| crystal | symmetry | system | method | remark | result | measured |
|---|---|---|---|---|---|---|
| Ni₃Cu₃Sn₂ | No. 25 | (100) plane strained biaxially by +3% | PBEsol | - | electronic DOS in a window of about ±0.2 eV centered on the Fermi energy 0.542 states/eV per atom; ΔE vs. the undeformed cell 14.99 meV atom⁻¹; avg. in-plane stress (+ = tension) 5.872 GPa | - |
| SnNiPF | No. 123 | - | LDA+U | - | electronic DOS in a window of about ±0.2 eV centered on the Fermi energy 0.129 states/eV per atom; spin polarisation of the electronic states near the Fermi level -4.58 %; largest on-site spin moment 0.943 μB | - |
| fluorite-type Al₂Cu | No. 225 | (001) plane strained biaxially by -2% | r²SCAN+D4 | - | electronic DOS in a window of about ±0.2 eV centered on the Fermi energy 0.265 states/eV per atom; Fermi velocity averaged over the Fermi surface 11.63 10⁵ m/s; ΔE vs. the undeformed cell 7.613 meV atom⁻¹; avg. in-plane stress (+ = tension) -4.202 GPa | - |
| HfMoS₂Te₂ | No. 156 | - | rev-vdW-DF2 | - | electronic DOS in a window of about ±0.2 eV centered on the Fermi energy 0.416 states/eV per atom | - |
| RuPdGe₂ | No. 4 | - | LDA | doubtful | electronic DOS in a window of about ±0.2 eV centered on the Fermi energy 0.179 states/eV per atom | - |
| RbGaTe2 | P63/mmc | - | PBEsol | doubtful | electronic DOS in a window of about ±0.2 eV centered on the Fermi energy 0.215 states/eV per atom | - |
| Ti₂CS₂ | No. 139 | (001) plane strained biaxially by -1% | PBE+D3(BJ) | doubtful | electronic DOS in a window of about ±0.2 eV centered on the Fermi energy 0.236 states/eV per atom | - |
| Al2Ir | P4/mmm | - | r²SCAN | - | electronic DOS in a window of about ±0.2 eV centered on the Fermi energy 0.265 states/eV per atom | - |
| BAlAsBi | No. 156 | with the lattice vectors of BAlAsSb | PBEsol | - | electronic DOS in a window of about ±0.2 eV centered on the Fermi energy 0.371 states/eV per atom; Fermi velocity averaged over the Fermi surface 5.504 10⁵ m/s | - |
| CaYPS | No. 123 | -2.4% (100) biaxial strain, out-of-plane dimension fixed | PBE | - | electronic DOS in a window of about ±0.2 eV centered on the Fermi energy 0.036 states/eV per atom | - |
| WV₃Si₂Ge₂ | No. 6 | [010]–[100] shear strain: +3% | r²SCAN | - | electronic DOS in a window of about ±0.2 eV centered on the Fermi energy 0.577 states/eV per atom; ΔE vs. the undeformed cell 0.309 meV atom⁻¹; τ 0.192 GPa | - |
| Cu₃PBi | No. 25 | - | SCAN | - | electronic DOS in a window of about ±0.2 eV centered on the Fermi energy 0.357 states/eV per atom | - |
| Mn₆PbGaC₂ | No. 123 | - | PBEsol | - | electronic DOS in a window of about ±0.2 eV centered on the Fermi energy 0.781 states/eV per atom; spin polarisation of the electronic states near the Fermi level -41.54 %; largest on-site spin moment 2.251 μB | - |
| iron palladium | No. 166 | - | r²SCAN | - | electronic DOS in a window of about ±0.2 eV centered on the Fermi energy 0.855 states/eV per atom; Fermi velocity averaged over the Fermi surface 3.945 10⁵ m/s; spin polarisation of the electronic states near the Fermi level -68.96 %; largest on-site spin moment 3.161 μB | FePd (CuAu type, P4/mmm): ordered moment 2.9 μB (for Fe, ordered state) |
| Heusler YAu2In | Fm-3m | - | LDA (VWN) | - | electronic DOS in a window of about ±0.2 eV centered on the Fermi energy 0.428 states/eV per atom; Fermi velocity averaged over the Fermi surface 8.359 10⁵ m/s | - |
| PtCuAl2 | P2/m | - | r²SCAN | - | electronic DOS in a window of about ±0.2 eV centered on the Fermi energy 0.301 states/eV per atom; Fermi velocity averaged over the Fermi surface 7.875 10⁵ m/s | - |